Calculated properties

According to binary-encounter-Bethe (BEB) theory on G0W0 levels//ωB97X-D3(BJ), gaseous LaCl2(OiPr) (name: dichloro(isopropoxo)lanthanum) (remark: not checked against measurements) has a total electron ionization (EI) cross-section maximum of 23.2 Å² and an E(σ_max) for electron-impact ionization of 71 eV.
According to binary-encounter-Bethe (BEB) theory on G0W0 levels//ωB97X-D3(BJ), gaseous Ru(cod)(CO)3 (name: tricarbonyl(1,5-cyclooctadiene)ruthenium) (remark: not checked against measurements) has a total electron ionization (EI) cross-section maximum of 36.9 Å² and an E(σ_max) for electron-impact ionization of 77 eV.